## HfZrSe4, 2D sheet, uniaxial Δa/a_0 = +3% at fixed transverse dimensions, with a the shortest lattice vector
hybrid DFT (HSE06) results
electron affinity χ: 4.86 eV

## PdTe2, 2D sheet
WC results
electron affinity χ: 3.88 eV

## TiS2, sheet, on the lattice of ZrS2
DFT (PBE) results
electron affinity χ: 5.91 eV

## Hf3TiS8, 2D sheet, in-plane strain: -1%, biaxial
DFT (PBE) results
electron affinity χ: 5.56 eV